First-principles data

[r2SCAN] ZnInON (space group Pmc21): highest polar longitudinal frequency = 667 cm-1